Calculated properties

We ran HSE06 on r2SCAN geometries on an O atom (bonded to 3 Ga; 3.61 Å from the defect) at interstitial H (charge -1; as a hydroxyl; nearest metals In at 2.6 Å, Zn at 2.6 Å, Ga at 3.0 Å, Ga at 3.0 Å and Ga at 3.1 Å) in low-density amorphous InGaZnO$_4$ (5.24 g/cm³) (remark: such values missed their lab check; a learned potential made the glass; metals trap two of the electrons, and in HSE06 such forms are almost never as stable as charge +1) and found that its nuclear quadrupole coupling constant C_Q of ¹⁷O is 6.13 MHz.